{"compound": "Cd2HgZnS4", "space_group": "Cm", "method": "PET-OMat-S (machine-learned potential)", "min. optical phonon freq. at Γ (imag. as negative) [cm-1]": -95.71}
{"compound": "L12 Pt3Al", "method": "PET-MAD-S 1.6 (machine-learned potential)", "mean atomic volume [Å^3/atom]": 14.8}
{"compound": "Co3Pt2Mn2", "space_group": "I4/mmm", "method": "PET-OMat-S (machine-learned potential)", "E_form [eV per atom]": -0.05}
{"compound": "yttrium oxytelluride", "space_group": "I4/mmm", "method": "GGA-PBEsol", "average electron effective mass [m_0]": 1.97}
{"compound": "Sc2Ge2Te5", "space_group": "P-3m1", "method": "HSE", "calculated smallest valence-to-conduction band gap at the same k-point [eV]": 1.065}
{"compound": "ordered Si0.5Ge2.5N4", "space_group": "Cc", "method": "HSE06@PBE", "calculated smallest valence-to-conduction band gap at the same k-point [eV]": 4.284}
{"compound": "ordered AuCl0.5Br0.5", "space_group": "Amm2", "method": "GGA-PBEsol", "mass per unit volume [g/cc]": 10.16, "mean nearest-neighbour distance [Å]": 2.744, "a [Å]": 3.557, "unit-cell parameter b [Å]": 4.021, "cell parameter along the c axis [Å]": 11.64, "average distance from the Au site to its first coordination shell [Å]": 2.756}
{"compound": "ordered Ta3Ge0.5Si0.5", "space_group": "Pm-3", "method": "MACE-MPA-0 (machine-learned potential)", "mean atomic volume [Å^3/atom]": 16.4}
{"compound": "orthorhombic barium chloride", "method": "LDA", "remark": "doubtful: it includes the strain energy of another functional's geometry", "relative total energy (P-62m phase taken as zero) [meV atom⁻¹]": -1.13}
{"compound": "Mg2CdZn3O6", "space_group": "P3m1", "system": "+2% biaxial strain in the (11-20) plane", "method": "PBEsol+D3", "hole conductivity effective mass (directional harmonic mean) [m_0]": 1.099, "elastic strain energy [meV atom⁻¹]": 7.615, "average in-plane normal stress (+ tensile, − compressive) [GPa]": 5.918}
{"compound": "WTiC2", "space_group": "P3m1", "system": "on the lattice of WSiC2", "method": "GGA-PBEsol", "DOS near E_F (about ±0.2 eV) [states/eV per atom]": 0.645, "mean Fermi speed [10⁵ m/s]": 3.258}
{"compound": "tellurium", "space_group": "C2/m", "system": "at 4 GPa", "method": "r²SCAN", "DOS near E_F (about ±0.4 eV) [states/eV per atom]": 0.516, "relative enthalpy ΔH vs. the Pm-3m polymorph [meV atom⁻¹]": -5.50}